Computed values

[PBEsol] CdSn4Se5 (I4/mmm): E_form = -0.4 eV atom⁻¹
[vdW-DF-cx] Mo3NiRu2 (P-6m2, #187) (remark: doubtful: it includes the strain energy of another functional's geometry): E_form = 0.1 eV atom⁻¹
[HSE06] FeNb6W (Amm2, #38) (remark: doubtful: it includes the strain energy of another functional's geometry): E_form = 0.2 eV atom⁻¹
[PET-OMat-S (machine-learned potential)] C3InN6Sc (Cm, #8): E_form = -0.3 eV atom⁻¹
[LAK] BaHfPd2Sb2 (P-3m1, #164) (remark: doubtful: it includes the strain energy of another functional's geometry): E_form = -0.8 eV atom⁻¹
[r²SCAN] Ru2NiSn (P4/mmm): E_form = 0.1 eV atom⁻¹
[r²SCAN] HfTa3C2 (C2/m): E_form = -0.7 eV atom⁻¹
[SCAN+rVV10] NiAgPd2In2 (P3m1) (remark: doubtful: it includes the strain energy of another functional's geometry): E_form = -0.3 eV atom⁻¹
[PET-OMat-S (machine-learned potential)] CoGaRuZr (F-43m, #216): E_form = -0.5 eV atom⁻¹
[PBEsol] Mg2SnY3 (P-3m1, #164): E_form = -0.4 eV atom⁻¹
[PET-OMat-S (machine-learned potential)] V4InAlC2 (P-6m2): E_form = -0.5 eV atom⁻¹
[HSE06] Cu3Mg2Si (R-3m, #166) (remark: doubtful: it includes the strain energy of another functional's geometry): E_form = -0.2 eV atom⁻¹